Computed values

With r2SCAN, we obtain for Si substituting for Ga (site 2 of 3) in Y2IrPd3Ga4 (space group P-4m2) (1 in 12) a substitution energy E_sub of -0.06 eV.
With DD-r2SCANH, we obtain for a neutral indium-site vacancy (site 7 of 7) in AlAs₄In₇P₄ (space group Pm, No. 6) (32-atom supercell) (remark: doubtful: the moment doesn't fit the electron count, so bands are partly filled on this k-mesh) a calculated occupied-unoccupied gap of 0.000 eV, a total magnetization of the cell of 1.5 μ_B and a largest on-site spin moment of 0.413 μ_B.